Computed values

Task: estimate the r2SCAN+rVV10 result for NbWS2Se2 in R3m.
Answer: mean density of states in a window of roughly ±0.2 eV centred on EF 0.461 states/eV per atom

Task: estimate the r2SCAN meta-GGA result for ZrTi3B2S2 in P3m1.
Answer: mean density of states in a window of roughly ±0.2 eV centred on EF 0.479 states/eV per atom

Q: What does DFT (PBEsol) give for ordered Cs0.5K0.5AlPb in P4mm (constrained to the CsKIn2Pb2 lattice) (remark: doubtful)?
A: The mean density of states in a window of roughly ±0.2 eV centred on EF is 0.351 states/eV per atom.

Q: What does WC give for Ti3TaSn2 in P-3m1?
A: The mean density of states in a window of roughly ±0.2 eV centred on EF is 0.752 states/eV per atom.

Q: What does HSE06+D3(BJ) give for ZrTiTe4 in C2/m (at 2 GPa)?
A: The mean density of states in a window of roughly ±0.2 eV centred on EF is 0.228 states/eV per atom.

Task: estimate the DFT-LDA result for CrTa2Ti in P4/mmm.
Answer: mean density of states in a window of roughly ±0.2 eV centred on EF 1.473 states/eV per atom and average electron speed at the Fermi level 3.559 10⁵ m/s

Task: estimate the r2SCAN+SOC result for CuPd2Zr in I4/mmm.
Answer: mean density of states in a window of roughly ±0.2 eV centred on EF 0.384 states/eV per atom and average electron speed at the Fermi level 5.284 10⁵ m/s

Q: What does DFT-LDA give for BePbGe2P4 in I-4?
A: The mean density of states in a window of roughly ±0.2 eV centred on EF is 0.484 states/eV per atom.